kesterite Cu2ZnSnSe4 (space group I-4) by HSE06 -> calculated band gap 0.90 eV [experiment: band gap = 1.0 eV (tetragonal)]
In₄P₂AsSb (space group #115) by PBE0 -> calculated band gap 1.23 eV
Pb2PtS6 (space group C2/m) by LDA (VWN) -> calculated band gap 0.00 eV
HfTiNbCu (space group #99), on the lattice of HfTiNbAu by HSEsol -> calculated band gap 0.00 eV
In₆NP₄As (space group #146), +2% biaxial strain in the (0001) plane by HSE06 -> calculated band gap 0.34 eV
Cu2GeSSe2 (space group Cmc21), +2.4% biaxial strain in the (010) plane, other dimensions held by HLE16 -> calculated band gap 0.42 eV
Fe₂In₃ (space group #164) by HSEsol -> calculated band gap 0.00 eV
BaAuAgGe₂ (space group #119) by LAK -> calculated band gap 0.00 eV
Cs3AuI2 (space group I4/mmm) by PBEsol -> calculated band gap 2.84 eV
ZnInAsSe (space group #160), +0.5% biaxial strain in the (0001) plane by LDA (remark: doubtful: the result may owe much to the strain of another method's geometry) -> calculated band gap 0.00 eV
In₄S₂Te₃Se (space group #1), -2% biaxial strain in the (010) plane by r2SCAN -> calculated band gap 1.38 eV
Li₃Ti₃Ir₃SnSi₂ (space group #44) by PBEsol -> calculated band gap 0.99 eV
Sc₄O (space group #221) by HSE06 -> calculated band gap 0.00 eV
InGaPSb (space group #11), on the lattice of InAlPSb by HSE06 -> calculated band gap 0.00 eV
ZrAuIn (space group #194) by r2SCAN+rVV10 -> calculated band gap 0.00 eV
Ba₂Au₂Zn (space group #71), on the lattice of Ba2Rh2Zn by HSE03 -> calculated band gap 0.00 eV